Computed values

[hybrid DFT (HSE06)] Rb3LaCl6 in R-3: theoretical band gap = 6.56 eV
[hybrid DFT (HSE06)] MgMnTeO6 in P312: theoretical band gap = 3.87 eV
[hybrid DFT (HSE06)] KBaScF6 in P-31c: theoretical band gap = 8.81 eV
[hybrid DFT (HSE06)] SrAg2SiSe4 in I222: theoretical band gap = 0.97 eV
[hybrid DFT (HSE06)] Cs3AcSb2O6 in P-3m1: theoretical band gap = 4.02 eV
[DFT (r2SCAN)] ZnGe2As3 in Cc: theoretical band gap = 0.00 eV
[hybrid DFT (HSE06)] Li2Tl2NiF6 in R-3m: theoretical band gap = 5.25 eV
[DFT (r2SCAN)] La4CoPt3 in Pmm2: theoretical band gap = 0.00 eV
[DFT (r2SCAN)] Nb2NiCu in P4/mmm: theoretical band gap = 0.00 eV
[hybrid DFT (HSE06)] Ba6Te5 in C2/m: theoretical band gap = 0.00 eV
[hybrid DFT (HSE06)] K2LiAgCl4 in Imma: theoretical band gap = 4.65 eV
[hybrid DFT (HSE06)] C7H3N2NaO6 in P3121: theoretical band gap = 3.57 eV
[GW (G0W0@HSE06)] ZnRuO4 in P2/c: theoretical band gap = 1.06 eV
[hybrid DFT (HSE06)] FeNi2Pt in I4/mmm: theoretical band gap = 0.00 eV
[hybrid DFT (HSE06)] Ba2CaSb2 in Ibam: theoretical band gap = 1.16 eV
[hybrid DFT (HSE06)] Na2ScNpS4 in P2/m: theoretical band gap = 1.03 eV